When Mg6Te5Se [No. 12] (shear strain of +2.4% between the [001] and [010] directions) is calculated with HSE06, the avg. NN distance rNN is 2.848 angstrom, the shortest Te–neighbor distance in the first coordination shell is 2.893 angstrom and the d_max from Te to its first coordination shell is 3.068 angstrom.

When GaBAs2 [No. 8] (lattice fixed to that of AlBAs2) is calculated with r2SCAN, the avg. NN distance rNN is 2.198 angstrom and the average distance from the Ga site to its 4 nearest neighbors is 2.395 angstrom.

When IrAg2CuAl4 [No. 156] (biaxially strained by +1.5% in the (0001) plane, cell otherwise fixed) is calculated with r2SCAN, the avg. NN distance rNN is 2.570 angstrom, the shortest Cu–neighbor distance in the first coordination shell is 2.476 angstrom and the d_max from Cu to its first coordination shell is 2.922 angstrom.

When MnCo4Pt [No. 10] (uniaxial ε_[100] = +4.5%, ε⊥ = 0) is calculated with PBEsol, the avg. NN distance rNN is 2.470 angstrom, the shortest Co–neighbor distance in the first coordination shell is 2.417 angstrom and the d_max from Co to its first coordination shell is 2.674 angstrom.

When Au2Ni2TeO6 [No. 12] (lattice fixed to that of Ag2Ni2TeO6) is calculated with PBEsol, the avg. NN distance rNN is 2.050 angstrom and the average distance from the Au site to its 4 nearest neighbors is 2.386 angstrom.

When Zr5Mn3 [No. 123] (lattice fixed to that of Ta5Mn3) is calculated with r2SCAN, the avg. NN distance rNN is 2.619 angstrom and the first-shell ⟨d⟩ at the Zr site is 2.889 angstrom.

We ran r2SCAN on Cu3AsTe4 [No. 121] (shear strain of +3% between the [110] and [001] directions) and found that its avg. NN distance rNN is 2.554 angstrom, its shortest As–neighbor distance in the first coordination shell is 2.675 angstrom and its d_max from As to its first coordination shell is 2.720 angstrom.

When In2Al4N3As3 [Cm] (on the lattice of Ga2Al4N3As3) is calculated with r2SCAN, the avg. NN distance rNN is 2.072 angstrom.

We ran HSE06 on greenockite (CdS) (shear strain of +4.5% between the [0001] and [11-20] directions) and found that its avg. NN distance rNN is 2.547 angstrom, its shortest Cd–neighbor distance in the first coordination shell is 2.547 angstrom and its d_max from Cd to its first coordination shell is 2.557 angstrom.

When VPtSe2Te2 [Cm] (spins 120° spiral) is calculated with rVV10, the avg. NN distance rNN is 2.555 angstrom.

When Al6N4PAs [No. 156] (lattice fixed to that of Ga6N4PAs) is calculated with r2SCAN, the avg. NN distance rNN is 2.016 angstrom and the first-shell ⟨d⟩ at the Al site is 2.073 angstrom.

When SbSeI [Pnma] (+2.25% biaxial strain in the (001) plane, other dimensions held) is calculated with r2SCAN+D3(BJ), the avg. NN distance rNN is 2.789 angstrom, the shortest Se–neighbor distance in the first coordination shell is 2.612 angstrom and the d_max from Se to its first coordination shell is 2.830 angstrom.

We ran r2SCAN on Mg2RhCuO6 [No. 146] (uniaxial ε_[11-20] = +3%, ε⊥ = 0) and found that its avg. NN distance rNN is 1.965 angstrom, its shortest Rh–neighbor distance in the first coordination shell is 1.930 angstrom and its d_max from Rh to its first coordination shell is 2.028 angstrom.

We ran r2SCAN on SrRu2Pb2 [No. 139] (lattice fixed to that of SrRu2Ge2) and found that its avg. NN distance rNN is 2.669 angstrom and its average distance from the Pb site to its 4 nearest neighbors is 2.505 angstrom.

When RuMo5Cu2 [No. 187] (lattice fixed to that of RuCo5Cu2) is calculated with PBEsol, the avg. NN distance rNN is 2.435 angstrom and the average distance from the Mo site to its 12 nearest neighbors is 2.539 angstrom.

We ran r2SCAN on CdAg4As2 [R-3m] (on the lattice of MgAg4As2) and found that its avg. NN distance rNN is 2.738 angstrom and its average distance from the Cd site to its 14 nearest neighbors is 3.136 angstrom.

We ran HSE06 on BaLaFeSnO6 [No. 7] (lattice fixed to that of SrLaFeSnO6) and found that its avg. NN distance rNN is 2.109 angstrom and its average distance from the Ba site to its 8 nearest neighbors is 2.752 angstrom.

When W2Ru7Co [No. 156] (shear strain of +6.75% between the [1-100] and [0001] directions) is calculated with PBEsol, the avg. NN distance rNN is 2.556 angstrom, the shortest Ru–neighbor distance in the first coordination shell is 2.488 angstrom and the d_max from Ru to its first coordination shell is 2.865 angstrom.

We ran HSE06 on Cs2BaGe2Te4 [C2/m] (on the lattice of Cs2BaSn2Te4) and found that its avg. NN distance rNN is 3.085 angstrom and its average distance from the Ge site to its 5 nearest neighbors is 3.075 angstrom.

We ran HSE06 on Cd3MgZn2Se5Te [No. 8] (shear strain of +1.5% between the [100] and [010] directions) and found that its avg. NN distance rNN is 2.549 angstrom, its shortest Cd–neighbor distance in the first coordination shell is 2.638 angstrom and its d_max from Cd to its first coordination shell is 2.819 angstrom.

We ran r2SCAN on Pd4Cd3 [R-3] (on the lattice of Pd4In3) and found that its avg. NN distance rNN is 2.779 angstrom and its average distance from the Cd site to its 14 nearest neighbors is 3.003 angstrom.

When Ba2RuCdN [No. 123] (lattice fixed to that of Ba2RuZnN) is calculated with r2SCAN, the avg. NN distance rNN is 2.602 angstrom and the average distance from the Cd site to its 22 nearest neighbors is 3.973 angstrom.

We ran r2SCAN on Sc2ZrPd [P4/mmm] (+1% biaxial strain in the (001) plane, other dimensions held) and found that its avg. NN distance rNN is 2.950 angstrom, its shortest Zr–neighbor distance in the first coordination shell is 3.217 angstrom and its d_max from Zr to its first coordination shell is 3.354 angstrom.

When RhCo3Al4 [No. 123] (uniaxial ε_[001] = +2.25%, ε⊥ = 0) is calculated with r2SCAN, the avg. NN distance rNN is 2.487 angstrom, the shortest Rh–neighbor distance in the first coordination shell is 2.568 angstrom and the d_max from Rh to its first coordination shell is 2.991 angstrom.

We ran PBEsol on L12 YPd3 [No. 221] (lattice fixed to that of NpPd3) and found that its avg. NN distance rNN is 2.882 angstrom and its average distance from the Y site to its 12 nearest neighbors is 2.882 angstrom.

When EuIn2 [Imma] (on the lattice of EuCd2) is calculated with PBEsol, the avg. NN distance rNN is 3.054 angstrom and the average distance from the In site to its 3 nearest neighbors is 2.900 angstrom.

When Ga3B3As4Bi2 [No. 156] (uniaxial ε_[11-20] = +4.5%, ε⊥ = 0) is calculated with r2SCAN, the avg. NN distance rNN is 2.280 angstrom and the shortest Ga–neighbor distance in the first coordination shell is 2.420 angstrom.

We ran PBEsol on NbMo2CrN2 [No. 99] (biaxially strained by +3% in the (001) plane, cell otherwise fixed) and found that its avg. NN distance rNN is 2.078 angstrom, its shortest N–neighbor distance in the first coordination shell is 1.996 angstrom and its d_max from N to its first coordination shell is 2.217 angstrom.

We ran PBEsol on BaInVF6 [No. 156] (magnetic ordering: UUD) and found that its avg. NN distance rNN is 2.119 angstrom.

We ran PBEsol on Ce2FeGe4 [No. 38] (uniaxial ε_[100] = +2%, ε⊥ = 0) and found that its avg. NN distance rNN is 2.580 angstrom, its shortest Fe–neighbor distance in the first coordination shell is 2.307 angstrom and its d_max from Fe to its first coordination shell is 2.348 angstrom.

We ran r2SCAN on ordered W1.5Mo0.5CuAl5 [No. 123] (biaxially strained by +1% in the (001) plane, cell otherwise fixed) and found that its avg. NN distance rNN is 2.683 angstrom, its shortest Cu–neighbor distance in the first coordination shell is 2.683 angstrom and its d_max from Cu to its first coordination shell is 2.725 angstrom.

When Cr2InC [No. 194] (lattice fixed to that of V2InC) is calculated with PBEsol, the avg. NN distance rNN is 2.221 angstrom and the average distance from the Cr site to its 3 nearest neighbors is 1.983 angstrom.